Computed values

Task: estimate the HSE06 on r²SCAN geometries result for the recoil ejection of O from the surface of chlorinated HfO2(-111) (monoclinic) with 2.3 terminal Cl and 6.9 bridging Cl per square nanometre (PKA: O with 4 O–Hf bonds to the surface, depth from topmost atom: 3.14 Å, direction: outward normal, cell: 1.31 nm², temperature: 0 K) (remark: not checked against measurements).
Answer: unrelaxed removal energy of neutral O (all atoms fixed) 9.13 eV